{"compound": "Ag self-diffusion in the plane of the Σ9 (221)[1-10] symmetric tilt GB of fcc Ag", "method": "DFT-r2SCAN", "remark": "this method missed its lab check", "Em(V_Ag) along [1-10] [eV]": 0.18, "Em(V_Ag) along [11-4] [eV]": 0.18, "Ag self-interstitial Em ∥ [1-10] [eV]": 0.31}